DFT results

compound & case & method & remark & result \\
\hline
an extra Ir atom in amorphous AlN & charge 0, mean over cells' lowest sites & r2SCAN & not checked against measurements; a learned potential made the glass & solution energy (against bulk Ir) 2.30 eV; solution energy (against a free Ir atom) -4.80 eV \\
technetium–rhenium neutral-atom pair in isolation & lowest electronic state identified & scalar-relativistic r²SCAN & - & energy of the next electron configuration found above the lowest (0.35 Å apart) 0.77 eV; energy of the next electron configuration found above the lowest (0.4 Å apart) 0.73 eV; energy of the next electron configuration found above the lowest (0.45 Å apart) 0.23 eV; energy of the next electron configuration found above the lowest (0.5 Å apart) 0.34 eV; energy of the next electron configuration found above the lowest (0.6 Å apart) 0.05 eV; energy of the next electron configuration found above the lowest (0.7 Å apart) 0.76 eV \\